First-principles data

* LaAu$_2$ZnGa$_2$ (10-10) [P-3m1, trigonal], 11.4 Å film: r2SCAN near-Fermi-level density of states (DOS, window half-width ≈ 0.2 eV) 0.514 states/eV per atom
* PdNiSn4 [P4/mmm], (101) surface, 14.6 Å film: HISS near-Fermi-level density of states (DOS, window half-width ≈ 0.2 eV) 0.331 states/eV per atom
* Ir$_3$PtAl$_4$ (110) [P4/mmm, tetragonal], 10.3 Å film: PBEsol near-Fermi-level density of states (DOS, window half-width ≈ 0.2 eV) 0.457 states/eV per atom
* Sr$_3$Al$_2$Ge$_2$ (010) [Immm, orthorhombic], 7.2 Å film: r2SCAN near-Fermi-level density of states (DOS, window half-width ≈ 0.2 eV) 0.568 states/eV per atom
* CoNiSi (110) [Pnma, orthorhombic], 8.8 Å film: r2SCAN near-Fermi-level density of states (DOS, window half-width ≈ 0.2 eV) 0.442 states/eV per atom, spin polarization near E$_F$ -21.75 %, maximum local spin moment 1.568 μ_B
* Y$_4$Sc$_3$ (101) [I4/mmm, tetragonal], 3.4 Å film: HSE06 near-Fermi-level density of states (DOS, window half-width ≈ 0.2 eV) 1.839 states/eV per atom
* LaAg$_4$Al$_2$, (100) surface slab, about 10 Å thick (on the ordered crystal's own axes), with Cu for the outermost Ag: HSEsol (remark: doubtful) near-Fermi-level density of states (DOS, window half-width ≈ 0.2 eV) 0.383 states/eV per atom
* NbVC (010) [C2/m, monoclinic], 6.0 Å film: r2SCAN+D3(BJ)-ATM near-Fermi-level density of states (DOS, window half-width ≈ 0.2 eV) 0.707 states/eV per atom